MgCrTeO₆ (P312) by HSE (remark: doubtful) => calculated energy band gap 1.63 eV
alpha-GeTe (R3m), at 1.5 GPa by BLYP => calculated energy band gap 0.56 eV [measured: GeTe (R3m) at ambient pressure: optical gap 0.5 eV]
SrNiGe2 (R-3m) by HISS+SOC => calculated energy band gap 0.00 eV
ZrSe₂Br₂ (C2/m), -3.6% biaxial strain in the (001) plane, other dimensions held by HSE06+D3 => calculated energy band gap 2.05 eV
Be₃Zn₃Se₅Te (P3m1) by r²SCAN => calculated energy band gap 1.46 eV
RuIr5 (Cmmm) by r2SCAN+SOC => calculated energy band gap 0.00 eV
Zr₄Hf₄SiGe₃ (I4mm), on the lattice of Zr4Ti4SiGe3 by GGA-PBEsol => calculated energy band gap 0.00 eV
Al4NPAs2 (Pm) by HSE12 => calculated energy band gap 0.69 eV